First-principles data

We ran r2SCAN on rhombohedral Sr4RuO6 in No. 167 and found that its vibrational free energy F_vib at T = 50 K is 51 meV per atom, its vibrational free energy F_vib at T = 100 K is 49 meV per atom, its vibrational free energy F_vib at T = 200 K is 37 meV per atom, its vibrational free energy F_vib at T = 298 K is 16 meV per atom, its vibrational free energy F_vib at T = 600 K is -86 meV per atom and its vibrational free energy F_vib at T = 1000 K is -279 meV per atom.
We ran r2SCAN and r2SCAN+rVV10 on monoclinic SiP in No. 12 and found that its static dielectric constant κ is 9.3.